First-principles data

## Co bulk [P63/mmc], etch reaction Co(s) + 2 CH3COOH(g) → Co(CH3COO)2(g) + H2(g)
rev-vdW-DF2//r²SCAN+rVV10 results
remark: only r2SCAN+rVV10 has a lab check's verdict; another spin state is close in energy
overall energy of reaction per atom etched: 1.91 eV

## amorphous AlOF, reaction Al* + 3 F* + Al(CH3)3(g) → Al vacancy + AlF2(CH3)(g) + AlF(CH3)2(g) at a top Al atom (originally bonded to 4 F and 2 O), in a rebuilt form of the surface, 1.39 nm² cell
RPBE//r²SCAN+rVV10 results
remark: r2SCAN+rVV10 missed its lab check on which materials etch; one site of one small amorphous model
overall energy of reaction per atom etched: 2.61 eV

## HfOF2 in amorphous form, reaction Hf* + 4 F* + 3 Hhfac(g) → Hf vacancy + HfF(hfac)3(g) + 3 HF(g) at a top Hf atom (originally bonded to 6 F), simulation cell with a 1.39 nm² cross-section parallel to the surface
HSE06-D3(BJ)//r²SCAN+rVV10 results
remark: r2SCAN+rVV10 missed its lab check on which materials etch; one site of one small amorphous model
overall energy of reaction per atom etched: 2.09 eV

## InF3(s) [R-3c], etch reaction InF3(s) + PMe3(g) → InF3(PMe3)(g)
rev-vdW-DF2//r²SCAN+rVV10 results
remark: only r2SCAN+rVV10 has a lab check's verdict
overall energy of reaction per atom etched: 1.37 eV

## α-AlF3(01-12) at its sixfold-coordinated site, reaction Al* + 3 F* + 2 Hdmae(g) → Al vacancy + AlF(dmae)2(g) + 2 HF(g) (dmae = 2-dimethylaminoethoxide) at a top Al atom (originally bonded to 6 F), simulation cell with a 1.92 nm² cross-section parallel to the surface
rev-vdW-DF2//r²SCAN+rVV10 results
remark: r2SCAN+rVV10 missed its lab check on which materials etch
overall energy of reaction per atom etched: 3.94 eV

## fluorinated β-Ga2O3(010), with 11.6 F per nm², reaction Ga* + 3 F* + 3 Al(CH3)3(g) → Ga vacancy + Ga(CH3)3(g) + 3 AlF(CH3)2(g) at a top Ga atom (originally bonded to 3 F and 2 O), 1.37 nm² cell
rev-vdW-DF2//r²SCAN+rVV10 results
remark: r2SCAN+rVV10 missed its lab check on which materials etch; the surface is metastable, as it has a lower form
overall energy of reaction per atom etched: 0.51 eV

## (100) HfF4 surface, reaction Hf* + 4 F* + 2 H(Me2amd)(g) → Hf vacancy + HfF2(Me2amd)2(g) + 2 HF(g) (Me2amd = N,N'-dimethylacetamidinate) at a top Hf atom (originally bonded to 6 F), simulation cell with a 1.52 nm² cross-section parallel to the surface
rev-vdW-DF2//r²SCAN+rVV10 results
remark: r2SCAN+rVV10 missed its lab check on which materials etch
overall energy of reaction per atom etched: 3.40 eV

## (10-14) NiCl2 surface, reaction Ni* + 2 Cl* + CH3CN(g) → Ni vacancy + NiCl2(CH3CN)(g) at a top Ni atom (originally bonded to 5 Cl), simulation cell with a 1.44 nm² cross-section parallel to the surface
r²SCAN+rVV10 results
remark: not checked against measurements
overall energy of reaction per atom etched: 2.40 eV

## HfF4 in amorphous form, reaction Hf* + 4 F* + C2H6(g) → Hf vacancy + HfF3(C2H5)(g) + HF(g) at a top Hf atom (originally bonded to 6 F), simulation cell with a 1.39 nm² cross-section parallel to the surface
r²SCAN+rVV10 results
remark: this method missed its lab check on which materials etch; one site of one small amorphous model
overall energy of reaction per atom etched: 5.34 eV

## fluorine-terminated m-ZrO2(-111) with a F surface density of 18.0 nm⁻², reaction Zr* + 4 F* + 3 Sn(acac)2(g) → Zr vacancy + ZrF(acac)3(g) + 3 SnF(acac)(g) at a top Zr atom (originally bonded to already come out onto the surface, 6.4 Å from its site, and has 6 F), with surface reconstruction, 1.33 nm² surface cell
ωB97M-V//r²SCAN+rVV10 results
remark: r2SCAN+rVV10 missed its lab check on which materials etch; the surface has many rebuilt forms, and lower ones may exist; the surface is metastable, as it has a lower form
overall energy of reaction per atom etched: 1.68 eV

## YF3(s) [Pnma], etch reaction YF3(s) + CH4(g) → YF2(CH3)(g) + HF(g)
HSE06-D3(BJ)//r²SCAN+rVV10 results
remark: only r2SCAN+rVV10 has a lab check's verdict
overall energy of reaction per atom etched: 7.12 eV

## β-ZrF4 (-111) surface, reaction Zr* + 4 F* + 2 C2H6(g) → Zr vacancy + ZrF2(C2H5)2(g) + 2 HF(g) at a top Zr atom (originally bonded to 6 F), simulation cell with a 1.80 nm² cross-section parallel to the surface
ωB97M-V//r²SCAN+rVV10 results
remark: r2SCAN+rVV10 missed its lab check on which materials etch
overall energy of reaction per atom etched: 7.67 eV

## (0001) LaF3 surface, reaction La* + 3 F* + 3 HI(g) → La vacancy + LaI3(g) + 3 HF(g) at a top La atom (originally bonded to 9 F), simulation cell with a 1.33 nm² cross-section parallel to the surface
ωB97M-V//r²SCAN+rVV10 results
remark: r2SCAN+rVV10 missed its lab check on which materials etch
overall energy of reaction per atom etched: 6.76 eV

## Mo(110) + adatom, reaction Mo* + CO(g) → Mo(CO)(g) at the added Mo atom (originally bonded to 4 Mo), simulation cell with a 1.75 nm² cross-section parallel to the surface
RPBE//r²SCAN+rVV10 results
remark: not checked against measurements
overall energy of reaction per atom etched: 3.98 eV

## CuCl2(s) [C2/m], etch reaction CuCl2(s) + HCOOH(g) → CuCl(HCOO)(g) + HCl(g)
rev-vdW-DF2//r²SCAN+rVV10 results
remark: only r2SCAN+rVV10 has a lab check's verdict
overall energy of reaction per atom etched: 1.77 eV

## ZnF2(s) [P42/mnm], etch reaction ZnF2(s) + HNMe2(g) → ZnF(NMe2)(g) + HF(g)
RPBE//r²SCAN+rVV10 results
remark: only r2SCAN+rVV10 has a lab check's verdict
overall energy of reaction per atom etched: 1.89 eV

## CoCl2(10-14), reaction Co* + 2 Cl* + NH3(g) → Co vacancy + CoCl2(NH3)(g) at a top Co atom (originally bonded to 5 Cl), 1.49 nm² cell
ωB97M-V//r²SCAN+rVV10 results
remark: not checked against measurements
overall energy of reaction per atom etched: 1.94 eV

## fluorinated ZnO(10-10) in the wurtzite structure, 11.9×10¹⁴ F/cm², reaction Zn* + 2 F* + SiCl4(g) → Zn vacancy + ZnFCl(g) + SiFCl3(g) at a top Zn atom (originally bonded to 4 F and 1 O), simulation cell with a 1.34 nm² cross-section parallel to the surface
RPBE//r²SCAN+rVV10 results
remark: r2SCAN+rVV10 missed its lab check on which materials etch; the surface is metastable, as it has a lower form
overall energy of reaction per atom etched: 0.32 eV

## amorphous HfO2 with 6.7 F per nm², reaction Hf* + 4 F* + 3 HCl(g) → Hf vacancy + HfFCl3(g) + 3 HF(g) at a top Hf atom (originally bonded to 5 F and 1 O), 1.19 nm² cell
rev-vdW-DF2//r²SCAN+rVV10 results
remark: r2SCAN+rVV10 missed its lab check on which materials etch; one patch of a glass that a learned potential made; the surface is metastable, as it has a lower form
overall energy of reaction per atom etched: 4.03 eV

## MgCl2(s) [R-3m], etch reaction MgCl2(s) + en(g) → MgCl2(en)(g) (en = ethylenediamine)
r²SCAN+rVV10 results
overall energy of reaction per atom etched: 0.39 eV

## Rh bulk [Fm-3m], etch reaction Rh(s) + HCOOH(g) → Rh(HCOO)(g) + 0.5 H2(g)
RPBE//r²SCAN+rVV10 results
remark: only r2SCAN+rVV10 has a lab check's verdict
overall energy of reaction per atom etched: 4.05 eV

## Ru(0001) with an adatom, reaction Ru* + Hacac(g) → Ru(acac)(g) + 0.5 H2(g) at the added Ru atom (originally bonded to 3 Ru), 1.57 nm² cell
r²SCAN+rVV10 results
remark: not checked against measurements; another spin state is close in energy
overall energy of reaction per atom etched: 3.48 eV

## SnF4(s) [I4/mmm], etch reaction SnF4(s) + 2 Hacac(g) → SnF2(acac)2(g) + 2 HF(g)
ωB97M-V//r²SCAN+rVV10 results
remark: only r2SCAN+rVV10 has a lab check's verdict
overall energy of reaction per atom etched: 0.89 eV

## δ-ZnCl2(100) surface, reaction Zn* + 2 Cl* + 2 NMe3(g) → Zn vacancy + ZnCl2(NMe3)2(g) at a top Zn atom (originally bonded to 4 Cl), simulation cell with a 1.82 nm² cross-section parallel to the surface
RPBE//r²SCAN+rVV10 results
remark: not checked against measurements
overall energy of reaction per atom etched: 0.24 eV

## amorphous-phase Al2O3, θ(F) = 7.2 nm⁻², reaction Al* + 3 F* + 3 CH3OH(g) → Al vacancy + Al(OCH3)3(g) + 3 HF(g) at a top Al atom (originally bonded to 2 O and 2 F), simulation cell with a 1.11 nm² cross-section parallel to the surface
ωB97M-V//r²SCAN+rVV10 results
remark: r2SCAN+rVV10 missed its lab check on which materials etch; one patch of a glass that a learned potential made; the surface is metastable, as it has a lower form
overall energy of reaction per atom etched: 4.66 eV

## 5-fold site on the ScF3(100) surface, reaction Sc* + 3 F* + 3 HI(g) → Sc vacancy + ScI3(g) + 3 HF(g) at a top Sc atom (originally bonded to 5 F), simulation cell with a 1.62 nm² cross-section parallel to the surface
rev-vdW-DF2//r²SCAN+rVV10 results
remark: r2SCAN+rVV10 missed its lab check on which materials etch; the vacancy's form may be peculiar to r2SCAN+rVV10
overall energy of reaction per atom etched: 5.87 eV

## MgF2(s) [P42/mnm], etch reaction MgF2(s) + HI(g) → MgFI(g) + HF(g)
HSE06-D3(BJ)//r²SCAN+rVV10 results
remark: only r2SCAN+rVV10 has a lab check's verdict
overall energy of reaction per atom etched: 3.85 eV

## MnCl2(s) [R-3m], etch reaction MnCl2(s) + 2 PMe3(g) → MnCl2(PMe3)2(g)
r²SCAN+rVV10 results
overall energy of reaction per atom etched: 0.03 eV

## FeCl2(s) [C2/m], etch reaction FeCl2(s) + PMe3(g) → FeCl2(PMe3)(g)
RPBE//r²SCAN+rVV10 results
remark: only r2SCAN+rVV10 has a lab check's verdict
overall energy of reaction per atom etched: -0.39 eV

## bulk GaF3 [R-3c], etch reaction GaF3(s) + TMEDA(g) → GaF3(TMEDA)(g) (TMEDA = tetramethylethylenediamine)
rev-vdW-DF2//r²SCAN+rVV10 results
remark: only r2SCAN+rVV10 has a lab check's verdict
overall energy of reaction per atom etched: 0.19 eV

## LiF(100), reaction Li* + F* + 2 NH3(g) → Li vacancy + LiF(NH3)2(g) at a top Li atom (originally bonded to 5 F), 1.18 nm² cell
r²SCAN+rVV10 results
remark: not checked against measurements
overall energy of reaction per atom etched: 2.52 eV